DFT results

Within scalar-relativistic Hartree-Fock, a neutral K atom interacting with a neutral Tc atom in vacuum (lowest electronic state found, relative to the separated-atom limit) (remark: not checked against measurements) is found to have an interaction energy at a separation of 0.25 Å of 8698.4 eV, an interaction energy at a separation of 0.3 Å of 5773.1 eV, an interaction energy at a separation of 0.35 Å of 3996.3 eV, an interaction energy at a separation of 0.4 Å of 2768.3 eV, an interaction energy at a separation of 0.45 Å of 1985.5 eV and an interaction energy at a separation of 0.5 Å of 1466.5 eV. The reaction O-AlMe(OiPr)* + H2O → O-Al(OH)(OiPr)* + CH4 (co-reactant's ligand exchange; following O-H* + AlMe2(OiPr) → O-AlMe(OiPr)* + CH4; the grafted Al is bonded to two O of the surface) on a-InGaZnO4 with 6.9 OH/nm² (in-plane supercell area 1.16 nm²) was studied in transition-state theory on ωB97M-V//r2SCAN+rVV10 (remark: r2SCAN+rVV10 missed its lab check on barriers; one patch of a glass that a learned potential made), where its log10 of the reaction rate per free site in s⁻¹ from the gas at 1 Torr and 200 °C equals -3.9, its log10 of the reaction rate per free site in s⁻¹ from the gas at 1 Torr and 300 °C equals -2.8, its log10 of the reaction rate per free site in s⁻¹ from the gas at 1 Torr and 400 °C equals -2.1, its log10 of the surface reaction rate constant in s⁻¹, starting from the adsorbed state, at 100 °C equals -5.4, its log10 of the surface reaction rate constant in s⁻¹, starting from the adsorbed state, at 200 °C equals -1.7 and its log10 of the surface reaction rate constant in s⁻¹, starting from the adsorbed state, at 300 °C equals 0.8.